Al2GaSb3 (I-4m2)
functional: PBE
electron effective mass: 0.05 m_e

MoWO6 (Fm-3m), SL with (m, n) = (1, 1)
functional: LAK
remark: doubtful
electron effective mass: 0.26 m_e

Bi2ScAlO6 (R3m), SL with (m, n) = (1, 1)
functional: LDA
electron effective mass: 0.38 m_e

Li2NbBiO6 (R-3), 1 + 1 superlattice
functional: PBEsol
electron effective mass: 0.74 m_e

ScIn2GaN4 (R-3m)
functional: AM05
electron effective mass: 0.29 m_e

InGa2AlAs4 (Pm)
functional: PBE
remark: doubtful: the gap is so narrow that the bands may be inverted
electron effective mass: 0.03 m_e

In2Al2AsP2Sb (Pm)
functional: PBEsol
electron effective mass: 0.08 m_e

ZrSnS3Te (P2), SL with (m, n) = (2, 2)
functional: r2SCAN
electron effective mass: 0.64 m_e